First-principles data

According to r2SCAN ΔSCF on r2SCAN+rVV10 geometries, a C atom (in C5H9N2, which has no bond to the surface; bonded to H and 2 N) of reacted 1,3-dimethylimidazol-2-ylidene (turned into C5H9N2 (with H from the slab, with no bond to the surface)) on O-terminated TiN(111) (1 ML of O on the sites of the next N layer, with H on one third of the O atoms) (adsorption density 1.08 nm⁻²) (remark: not checked against measurements; an idealized termination; other products may be lower; a charge-transfer final state, so the main line may lie higher) has a core-level C 1s binding-energy shift (relative to C bonded to 2 N in gaseous IMe, after adding the adsorbate-free surface's work function) of 0.41 eV and a final-state (screening) part of the C 1s shift (relative to C bonded to 2 N in gaseous IMe, after adding the adsorbate-free surface's work function) of -3.45 eV.
According to r2SCAN ΔSCF on r2SCAN+rVV10 geometries, a C atom (in C12H29HfN3; bonded to 2 H, N and C; one of 5 alike) of the adsorbed product of the step O-Hf(NEt2)3* + H → O-Hf(NEt2)2(NEtCHMe)* + H2 (earlier: Hf(NEt2)4 binds at O-H and loses NEt2 as HNEt2) on α-cristobalite SiO2(101) with 4.9 single silanols per nm² (coverage 0.61 per nm²) (remark: not checked against measurements; the product may have lower forms) has a core-level C 1s binding-energy shift (relative to C bonded to 2 H, N and C in gaseous Hf(NEt2)4) of 0.12 eV, an initial-state part of the C 1s shift (relative to C bonded to 2 H, N and C in gaseous Hf(NEt2)4) of 0.55 eV and a final-state (screening) part of the C 1s shift (relative to C bonded to 2 H, N and C in gaseous Hf(NEt2)4) of -0.43 eV.
According to RPBE ΔSCF on r2SCAN+rVV10 geometries, a C atom (bonded to 3 H and S) of intact adsorbed MeSH on Ir(111)-(2×2) with 0.25 ML of O in fcc sites (adsorption density 0.98 nm⁻²) (remark: not checked against measurements) has a core-level C 1s binding-energy shift (relative to C bonded to 3 H and S in gaseous MeSH, after adding the adsorbate-free surface's work function) of -1.28 eV.
At the RPBE ΔSCF on r2SCAN+rVV10 geometries level, a C atom (in CH3N; bonded to 3 H and N) of the adsorbed product of the step NMe2* → NMe* + CH3* (earlier: NMe2 is adsorbed alone) on bare Mo(110) (coverage 0.89 per nm²) (remark: not checked against measurements; the product may have lower forms) shows a core-level C 1s binding-energy shift (relative to C bonded to 3 H and N in gaseous HNMe2, after adding the adsorbate-free surface's work function) of -1.64 eV.